Calculated properties

Task: estimate the DFT (r2SCAN) result for an O atom (bonded to 4 In; 3.77 Å from the defect) at an O vacancy with one H 2.4 Å away (charge -1; as H on metal; the missing O was bonded to 2 In, 1 Ga and 1 Zn; the metals nearest to the vacant site are In at 1.5 Å, In at 1.8 Å, Zn at 2.6 Å, Ga at 2.9 Å and Zn at 3.7 Å) in amorphous In-Ga-Zn oxide (In:Ga:Zn = 5:1:3) (remark: such values missed their lab check; a learned potential made the glass; it may ionize in a larger cell; metals trap two of the electrons, and in HSE06 such forms are almost never as stable as charge +1; the sign means little, as η is near 1).
Answer: ¹⁷O QCC (C_Q) -2.31 MHz and EFG asymmetry parameter η 0.92

Task: estimate the r2SCAN+rVV10 result for a C atom (in C12H31MoN4; bonded to 3 H and N; C-N 1.47 Å) of reacted Mo(NtBu)2(NMe2)2 (turned into C12H31MoN4 (with H from the slab, on O)) on amorphous Al2O3 bearing 7.2 OH groups per square nanometer (adsorption density 0.45 nm⁻²) (remark: one small patch, and a learned potential made the glass; the surface is metastable, as it has a lower form; other products may be lower).
Answer: minimum C–H bond length 1.09 Å, largest bond length d(C–H) 1.10 Å and z − z(top heavy atom of the adsorbate-free surface) 0.9 Å

Task: estimate the LAK on r2SCAN geometries result for an O atom (bonded to 2 In and 1 Ga at 1.84 to 2.09 Å) in amorphous In-Ga oxide (In:Ga = 1:2) (defect-free, quenched sample 3) (remark: such values missed their lab check; a learned potential made the glass).
Answer: ¹⁷O QCC (C_Q) 4.59 MHz

Q: What does DFT (r2SCAN) give for an O atom (bonded to 1 In and 2 Zn; 2.77 Å from the defect) at interstitial H (charge -1; as a hydroxyl; nearest metals In at 2.4 Å, In at 2.5 Å, Zn at 2.6 Å, Zn at 2.8 Å and In at 3.0 Å) in amorphous ternary oxide containing indium and zinc in a mole ratio of 1 to 3 (remark: such values missed their lab check; a learned potential made the glass; it may ionize in a larger cell; metals trap two of the electrons, and in HSE06 such forms are almost never as stable as charge +1)?
A: The ¹⁷O QCC (C_Q) is -2.58 MHz and the EFG asymmetry parameter η is 0.83.

Q: What does DFT (r2SCAN) give for an O atom (bonded to 3 In; 3.38 Å from the defect) at an O vacancy (charge 0; the missing O was bonded to 2 In and 1 Ga; nearest metals Ga at 1.6 Å, In at 2.0 Å, In at 2.3 Å, In at 3.6 Å and In at 3.7 Å) in amorphous ternary oxide containing indium and gallium in a mole ratio of 1 to 1 (remark: such values missed their lab check; a learned potential made the glass)?
A: The ¹⁷O QCC (C_Q) is 5.79 MHz and the EFG asymmetry parameter η is 0.41.

Task: estimate the HSE06//r2SCAN+rVV10 result for the removal of one surface atom as SiBr2(g) on 3.9 HBr nm⁻² on initially bare Si(111) with the (2×2) adatom–rest-atom reconstruction (1.53 nm² supercell) (remark: not checked against measurements; a rebuilt layer, which a real surface needn't reach; an upper bound).
Answer: removal energy of the most easily removed site found, with surface species providing any ligands 3.66 eV

Task: estimate the optB88-vdW//rev-vdW-DF2 result for SiH3SiH2 adsorbed on Si-terminated CoSi2(111) precovered with 2.7 (Cp) per nm² (1.49 nm² cell) (remark: the same calculation in rev-vdW-DF2 missed its lab check on clean surfaces; the layer rearranges into a higher form than its reference, and a lower one may exist; the search may have missed a lower arrangement of the layer).
Answer: formation energy referenced to gas-phase SiH4 and H2 -0.81 eV

Q: What does HISS give for interstitial O near SiO2 on the (0001) and (000-1) faces of 4H-SiC (SiO2/4H-SiC interface 1 (Si face, (0001)), 4.6 Å into the 4H-SiC, bonded to 1 C and 1 Si for q = 0, to 3 Si for q = -2) (remark: one site in one model; the same calculation in HSE06 missed its lab check)?
A: The trap energy E_T − E_V for the 0/-2 transition, with E_V of 4H-SiC is 3.32 eV.

Q: What does hybrid DFT (HSE06) give for interstitial H near the interface of SiO2 on relaxed Si0.25Ge0.75(001) (1.8 Å inside Si0.25Ge0.75 from interface 2, neighbours 1 Ge + 1 Si (charge +1) and 1 Si (charge -1)) (remark: one site in one model; shallow levels aren't counted)?
A: The equilibrium charge state with E_F = E_VBM of Si0.25Ge0.75 is 1 e and the charge state with the lowest formation energy for E_F at the CBM of Si0.25Ge0.75 is -1 e.

Task: estimate the DFT (r2SCAN) result for an In atom (bonded to 6 O; 3.89 Å from the defect) at an O vacancy holding two H (charge 0; as two H on metals; the missing O was bonded to 4 In; nearest metals In at 2.1 Å, In at 2.3 Å, In at 2.4 Å, In at 2.8 Å and Zn at 3.7 Å) in amorphous ternary oxide containing indium and zinc in a mole ratio of 2 to 1 (remark: such values missed their lab check, which had only other elements; a learned potential made the glass).
Answer: ¹¹⁵In quadrupolar coupling constant C_Q 91 MHz and EFG asymmetry parameter η 0.74

Q: What does r2SCAN+rVV10 give for the reaction CH3* + H* → CH4(g) (recombinative desorption) at two bonded surface atoms (In-CH3 and As-H) on otherwise clean GaAs(110) surface (1.35 nm² supercell)?
A: The net Bader charge of the reacting As atom at the saddle point is -0.59 e, the net Bader charge of the reacting In atom at the saddle point is 0.92 e, the net Bader charge of the reacting H atom at the saddle point is 0.02 e and the net Bader charge of the reacting C atom at the saddle point is -0.38 e.

Q: What does LC-ωPBE-D3(BJ)/SMD//B3LYP-D4 give for the solution-phase reaction HF + Al(OH)2(OAlCl2(H2O))(H2O) → AlFCl2(H2O) + Al(OH)3(H2O) (H2O solvent) (1 mol dm⁻³ in pure water, undissociated forms, no explicit solvent) (remark: checked against only a few measurements; the continuum hydrates HF too weakly)?
A: The ΔG at 25 °C is -9.0 kJ mol⁻¹.

Q: What does DFT (r2SCAN) give for Tc on Si's site in β-Si3N4 (P63/m) (net spin 1 μB at charge -2 and 0 μB at charge -3, in a metastable form at charge -3) (remark: one charge is never the lowest (negative U); a lower electronic state was found; one charge would lose its carrier to a band; such values missed their lab check)?
A: The Franck–Condon shift d_FC in charge state -2, from the geometry of charge state -3 is 0.87 eV, the electron–phonon coupling strength (Huang–Rhys factor) in charge state -2, from the geometry of charge state -3 is 30, the effective phonon energy ħΩ in charge state -2, along the -2/-3 configuration coordinate is 23 meV, the Franck–Condon shift d_FC in charge state -3, from the geometry of charge state -2 is 0.87 eV, the electron–phonon coupling strength (Huang–Rhys factor) in charge state -3, from the geometry of charge state -2 is 24 and the effective phonon energy ħΩ in charge state -3, along the -2/-3 configuration coordinate is 29 meV.

Task: estimate the DFT (r2SCAN) result for Si on Ge's site next to a vacancy of O in rutile GeO2 (P42/mnm) (charge 0, C2v symmetry, local vibrational mode: the 2nd highest of 2, in a phonon gap) (remark: may lie within the host's longitudinal optical band).
Answer: kinetic energy distribution (KED) fraction for the Si atom in the defect 0.27, fractional contribution to the mode kinetic energy from an O atom in the neighbourhood of the defect 0.07, squared amplitude of the normalised mass-weighted eigenvector on one O atom at a distance of 1.67 Å from the defect Si 0.06, proportion of the vibrational mode's kinetic energy carried by an O neighbour 1.76 Å away from the Si of the defect (greatest share of 3 such neighbours) 0.05, squared amplitude of the normalised mass-weighted eigenvector on one O atom at a distance of 1.77 Å from the defect Si 0.04 and proportion of the vibrational mode's kinetic energy carried by an O neighbour 1.76 Å away from the Si of the defect (2nd greatest share of 3 such neighbours) 0.04

Q: What does binary-encounter-Bethe (BEB) theory on G0W0 levels//ωB97X-D3(BJ) give for gaseous SiH2FI (name: fluoroiodosilane) (remark: not checked against measurements)?
A: The electron energy at which the ionization cross section peaks is 66 eV.

Task: estimate the r2SCAN+rVV10 result for a loss peak (mostly the Si-H stretch of SiH2 bonded to three Ir; the lower in wavenumber of 2 such) in the infrared difference spectrum (after less before, reacting groups only, field normal to the surface, 20 cm-1 line width) of the step SiH3* → SiH2* + H* (earlier: SiH4 dissociates at its bond to H) on clean Ir(111) (1.0 nm² surface cell) (remark: not checked against measurements; one H had left the Si atom beforehand, which the equation doesn't show; the product may have lower forms).
Answer: IR band strength lost per cell, taken as that of one line with the same peak amplitude 3.2 km/mol

Task: estimate the HSE06 on r2SCAN geometries result for an extra W atom in organosilicate glass (SiCOH) with CH2 as a quarter of its bridges (charge 0, mean over cells' lowest sites) (remark: not checked against measurements; the glass is a bond-switching model).
Answer: incorporation energy relative to an isolated W atom -2.57 eV

Task: estimate the LAK on r2SCAN geometries result for an O atom (bonded to 2 In and 1 Ga; 2.96 Å from the defect) at interstitial H (charge -1; as a hydroxyl; nearest metals Zn at 2.4 Å, In at 2.5 Å, Zn at 2.7 Å, In at 2.8 Å and In at 3.0 Å) in amorphous In-Ga-Zn-O (In:Ga:Zn = 4:1:1) (remark: such values missed their lab check; a learned potential made the glass; it may ionize in a larger cell; metals trap two of the electrons, and in HSE06 such forms are almost never as stable as charge +1).
Answer: ¹⁷O QCC (C_Q) 4.62 MHz

Task: estimate the LAK on r2SCAN geometries result for a Zn atom (bonded to 4 O; 2.58 Å from the defect) at interstitial H (charge -1; as a hydroxyl; nearest metals Zn at 2.2 Å, Zn at 2.4 Å, Zn at 2.4 Å, Zn at 2.5 Å and Zn at 2.6 Å) in amorphous Ga-Zn oxide (Ga:Zn = 1:2) (remark: such values missed their lab check; a learned potential made the glass; metals trap two of the electrons, and in HSE06 such forms are almost never as stable as charge +1; includes a lasting rearrangement of the glass).
Answer: C_Q (e²qQ/h) of ⁶⁷Zn -18.7 MHz

Q: What does DD-PBE0 give for H interstitial in 1:1:1 (In:Ga:Sn) amorphous In-Ga-Sn oxide (remark: a learned potential made the glass; not checked against measurements; in r2SCAN it would probably ionise first at some sites; a larger cell would probably lower r2SCAN's barrier at some sites)?
A: The standard deviation across sites of the minimum activation energy for a single hop of H from a metal to a hydroxyl, in the -1 charge state is 0.40 eV.

Q: What does PBEsol on r2SCAN geometries give for In migration by the vacancy mechanism in PtAl2 (Fm-3m) (on Al's site, paired with a vacancy of Al) (remark: the same calculation in r2SCAN missed its lab check)?
A: The extrinsic diffusion activation energy (fixed vacancy concentration) is 0.75 eV.

Task: estimate the DFT (r2SCAN) result for Sb_{i} migration in cubic GaP (path: the lowest for long-range travel, charge -1) (remark: a rival form or path lies close; not checked against measurements).
Answer: ΔV_m (> 0 if the migration barrier rises under compression) -2.5 Å³, rate of change of the diffusion barrier with equibiaxial tensile strain in the (001) plane, lowest value over orientations -44 meV/%, dE_m/dε for in-plane biaxial strain, (001) plane (ε > 0 in tension, max. over orientations) 134 meV/%, min. dE_m/dε over orientations (uniaxial stress ∥ [110], tensile ε > 0) -21 meV/% and maximum strain derivative of the migration barrier over orientations, uniaxial stress along [110] (tensile strain positive) 146 meV/%

Q: What does rev-vdW-DF2 give for an ordered monolayer of the amine C12H27N (R-NH2 → RNH2*, R = dodecyl) on clean Au(111) (molecules packed at 4.58 per nm², 1 to a cell) (remark: this kind of calculation missed its lab check; such tilts were far too large; without the herringbone reconstruction)?
A: The tail-group tilt (from surface normal) is 37 °.

Q: What does RPBE//r2SCAN+rVV10 give for the reaction AsH2* + H* → AsH* + H2(g) (elimination from an adsorbed fragment; the group's H leaves with the other site's H) at two bonded surface atoms (Ge-AsH2 and Ge-H) on otherwise hydrogen-terminated Si(110) surface (cell area 1.25 nm²) (remark: not checked against measurements; the path's product lies well above the lowest)?
A: The reaction energy to the separated products is 1.51 eV, the energy change to the adsorbed products, before desorption is 1.53 eV and the gaseous product desorption energy is -0.02 eV.

Q: What does DFT (r2SCAN) give for an O atom (bonded to 3 Ga; 3.44 Å from the defect) at interstitial H (charge -1; as a hydroxyl; nearest metals Ga at 2.4 Å, Zn at 2.5 Å, Zn at 2.5 Å, Ga at 2.6 Å and Ga at 2.7 Å) in amorphous ternary oxide containing gallium and zinc in a mole ratio of 5 to 1 (remark: such values missed their lab check; a learned potential made the glass; metals trap two of the electrons; includes a lasting rearrangement of the glass)?
A: The ¹⁷O QCC (C_Q) is 5.06 MHz and the EFG asymmetry parameter η is 0.53.

Q: What does PBEsol on HSE06 geometries give for S on O's site next to a vacancy of O in beta-Ga2O3 (C2/m) (charge +1, spin 1/2, on the O site with 3 Ga at a mean 1.91 Å and the O site with 3 Ga at a mean 1.91 Å, about C1 symmetry, nucleus: Ga with 5 O at 1.90 to 2.05 Å, 3.43 Å from the atom with the most spin) (remark: this charge is never the stable one; the isotropic part lacks core polarization)?
A: The isotropic hyperfine parameter a(⁶⁹Ga) is 257 MHz and the Ga-69 dipolar hyperfine constant A_dip (A∥ = A_iso + 2A_dip) is 12.2 MHz.

Q: What does hybrid DFT (HSE06) give for Ga on Al's site next to O on N's site in wurtzite AlN (P63mc) (charge 0, spin 1/2, about Cs symmetry, nucleus: Ga with 3 N at 1.96 to 1.97 Å, part of the defect and with the most spin) (remark: this charge is never the stable one)?
A: The nuclear quadrupole coupling constant (NQCC) of gallium-69 is 17.0 MHz, the EFG asymmetry parameter η is 0.24, the net unpaired spin inside the atomic Voronoi polyhedron is 0.391 electrons, the s-projected spin magnetization within the atom's PAW sphere is 0.140 electrons and the p-orbital spin population in the atom's PAW sphere is 0.137 electrons.

Q: What does binary-encounter-Bethe (BEB) theory on G0W0 levels//ωB97X-D3(BJ) give for gaseous AlOCl (name: chlorooxoaluminium) (remark: this method missed its lab check)?
A: The maximum total EI cross section is 7.96 Å².

Task: estimate the r2SCAN on HSE06 geometries result for a pair made of an Al-on-Si substitution and a B-on-Si substitution in 4H-SiC (4H polytype, charge -1, spin 1/2, on the hexagonal site of Si and the quasi-cubic site of Si, about Cs symmetry, nucleus: Al with 4 C at 1.97 to 2.02 Å, part of the defect, 3.13 Å from the atom with the most spin).
Answer: aluminum-27 nuclear quadrupole coupling eQV_zz/h -3.22 MHz and net unpaired spin inside the atomic Voronoi polyhedron 0.007 electrons

Task: estimate the r2SCAN+rVV10 result for an adsorbed Au monomer on compressively strained W(110) (1.5%, biaxial).
Answer: nearest-neighbor W distance at the saddle point of the minimum-barrier hop 2.62 Å, height above the topmost atom of the clean surface at the saddle point of the lowest-barrier hop 2.24 Å, q_Bader(TS), lowest-barrier hop -0.48 e and abs(m_s) of the adatom from Hirshfeld partitioning, saddle point of the lowest-barrier hop 0.00 Bohr magnetons

Task: estimate the hybrid DFT (HSE06) result for a Co-on-Zr substitution in monoclinic ZrO2 (P21/c, monoclinic) (charge -2, spin 3/2, about C1 symmetry, nucleus: O with 2 Zr at 1.97 to 2.09 Å and 1 Co at 2.06 Å, 2.06 Å from the atom with the most spin).
Answer: isotropic part of the ¹⁷O hyperfine tensor -12.6 MHz, ¹⁷O anisotropic HFCC A_aniso (A∥ = A_iso + 2A_aniso) -2.28 MHz, quadrupolar coupling constant χ of oxygen-17 0.53 MHz, EFG asymmetry parameter η 0.70, net unpaired spin inside the atomic Voronoi polyhedron 0.040 electrons and s-projected spin magnetization within the atom's PAW sphere 0.004 electrons

Q: What does one-shot HSE06 on r2SCAN+rVV10 orbitals and geometries give for a free-standing TiO2(110) thin film (rutile, P42/mnm, 6 cation layers) (unpassivated slab, 2×1 in-plane supercell, 1 Zr in place of Ti per 38 Å², dopants in the outermost cation plane) (remark: not checked against measurements)?
A: The solution energy (taking up monoclinic ZrO2 and giving off rutile TiO2) is 0.702 eV per Zr.